DFT results

Sc2InN3 (space group P2/m); r2SCAN meta-GGA; unit-cell parameter a: 5.585 Å; unit cell dimension b: 3.221 Å; cell parameter along the c axis: 7.879 Å
Al8 Cr4 Yb1 (space group I4/mmm), Co_Cr, 12.5% Co; DFT (PBEsol) (remark: doubtful); unit-cell parameter a: 8.795 Å; cell parameter along the c axis: 5.024 Å; average distance from the dopant site to its 10 nearest neighbors: 2.570 Å; volumetric strain based on volume per atom: -0.311 %
Cu1 Pt1 Sb1 (space group F-43m); r2SCAN meta-GGA; unit-cell parameter a: 6.093 Å
Nb1 O4 V1 (space group Pbcn); r2SCAN meta-GGA; unit-cell parameter a: 4.573 Å; unit cell dimension b: 11.63 Å; cell parameter along the c axis: 4.833 Å; D_calc: 5.369 g cm⁻³; average nearest-neighbor distance: 1.960 Å; shortest nearest-neighbor distance: 1.928 Å
Cd3 Mg1 S4 (space group P-4m2), Al_Mg, 1 in 4; r2SCAN meta-GGA; unit-cell parameter a: 4.123 Å; cell parameter along the c axis: 11.65 Å; average distance from the dopant site to its 4 nearest neighbors: 2.291 Å; volumetric strain based on volume per atom: 0.244 %
LaPd (space group Pnma), Ag substituting for Pd, 1 in 16; r2SCAN meta-GGA; unit-cell parameter a: 7.490 Å; unit cell dimension b: 4.744 Å; cell parameter along the c axis: 5.792 Å; average distance from the dopant site to its 9 nearest neighbors: 3.149 Å; volumetric strain based on volume per atom: 0.752 %
Nb1 Sb4 V1 (space group Cm), Ti_Nb, 1 in 6; r2SCAN meta-GGA; unit-cell parameter a: 10.15 Å; unit cell dimension b: 3.644 Å; cell parameter along the c axis: 8.241 Å; average distance from the dopant site to its 9 nearest neighbors: 2.906 Å; volumetric strain based on volume per atom: -0.170 %
In3 Se4, freestanding sheet; r2SCAN meta-GGA; unit-cell parameter a: 4.013 Å; thickness between the outermost atoms: 9.764 Å
Sc3 Te4 (space group Cmmm), Zr_Sc (site 1 of 2), 1 in 12; r2SCAN meta-GGA; unit-cell parameter a: 8.358 Å; unit cell dimension b: 11.56 Å; cell parameter along the c axis: 4.127 Å; average distance from the dopant site to its 6 nearest neighbors: 2.967 Å; volumetric strain based on volume per atom: -0.262 %
ZrTe (space group P-6m2), Ca substituting for Zr, 25% Ca; r2SCAN meta-GGA; unit-cell parameter a: 3.912 Å; cell parameter along the c axis: 3.903 Å; average distance from the dopant site to its 6 nearest neighbors: 3.039 Å; volumetric strain based on volume per atom: 6.680 %
Sr3Cu4Al2 (space group C2/m); r2SCAN meta-GGA; unit-cell parameter a: 11.28 Å; unit cell dimension b: 4.325 Å; cell parameter along the c axis: 8.594 Å; D_calc: 4.625 g cm⁻³; average nearest-neighbor distance: 2.717 Å; β angle of the conventional unit cell: 102.1 degrees
C2 I1 K1 N2 (space group C2/m), B_C, 1 in 8; r2SCAN meta-GGA; unit-cell parameter a: 7.345 Å; unit cell dimension b: 4.504 Å; cell parameter along the c axis: 9.250 Å; average nearest-neighbor distance at the doped site: 1.287 Å; volumetric strain based on volume per atom: 1.132 %